Formula; Case; Functional; Remark; A_iso(¹³C) [MHz]; Dipolar ¹³C hyperfine coupling constant T (A∥ = a_iso + 2T) [MHz]; Voronoi spin population of the atom [electrons]
4H-SiC; C antisite on the Si site next to substitutional F on the C site (CSi–FC), 4H polytype, charge 0, spin 1/2, on the hexagonal site of Si and the quasi-cubic site of C, about Cs symmetry, nucleus: C with 3 C at 1.57 Å, part of the defect and with the most spin; DD-PBE0 on HSE06 geometries; -; 94.1; 61.3; 0.568
diamond (C); substitutional Ru dopant (RuC), charge +1, spin 1/2, about D2d symmetry, nucleus: C with 4 C at 1.53 to 1.54 Å, 5.05 Å from the atom with the most spin, mean of 4 alike; PBEsol on HSE06 geometries; "another electronic state than HSE06's; not a gapped ground state in this method"; 0.94; 0.00; 0.004